Simulation summary

TASK on r2SCAN+rVV10 geometries run on Pt(001)/P4mm-PbTiO₃(001)/Pt(001) junction in short circuit, 17 cation planes thick, ending in PbO, fcc Pt strained to fit the film, abrupt single-domain model, with Ca in place of all the outermost cations at its top interface, polarized away from the top interface (remark: the same calculation in HSE06 missed its lab check) finished: n-type Schottky barrier with polarisation pointing away from the interface = 1.91 eV, conduction-band offset from the electrode Fermi level (P toward the interface) = 1.23 eV, p-type SBH (polarization away from the interface) = 0.61 eV, hole Schottky barrier height with polarization pointing toward the interface = 1.29 eV